DFT results

1. ScGe2SbTe5 in P3m1, No. 156, +1% (10-10) biaxial strain: PBE0 (remark: doubtful: the k-points may have missed a band edge, or a crossing of bands) calculated bandgap 1.29 eV